Simulation summary

According to transition-state theory on r²SCAN+rVV10, the reaction PH2* → PH* + H* (decomposition of an adsorbed fragment; the group's H moves to a surface Si atom that is two bonds from its site, and its P atom bonds to a surface Si atom that is two bonds from its site) at the two atoms of one dimer (Si-PH2 and Si-H) on otherwise clean Si(001)-2×1 under −1.5% in-plane strain (2.29 nm² surface cell) (remark: this method missed its lab check on barriers; a bare dimer is flat rather than buckled in some state) has a log k (base 10, s⁻¹), 400 °C of 6.8, a log k (base 10, s⁻¹), 600 °C of 8.2, a log k (base 10, s⁻¹), 800 °C of 9.0 and a log k (base 10, s⁻¹), 1000 °C of 9.6. At the transition-state theory on rev-vdW-DF2//r²SCAN+rVV10 level, the reaction O-H* + (O)2Zr(C5H5)(NMe2)* → (O)3Zr(C5H5)* + HNMe2 (later ligand exchange; following O-H* + ZrCp(NMe2)3 → O-Zr(C5H5)(NMe2)2* + HNMe2 and then O-H* + O-Zr(C5H5)(NMe2)2* → (O)2Zr(C5H5)(NMe2)* + HNMe2; the grafted Zr is bonded to two O of the surface) on non-crystalline SiO2 with 4.1 surface OH per nm² (1.45 nm² surface cell) (remark: r2SCAN+rVV10 missed its lab check on barriers; may be largely strain; one patch of a glass that a learned potential made) shows a log k (base 10, s⁻¹), 100 °C of 11.7, a log k (base 10, s⁻¹), 200 °C of 11.9, a log k (base 10, s⁻¹), 300 °C of 12.0 and a log k (base 10, s⁻¹), 400 °C of 12.1.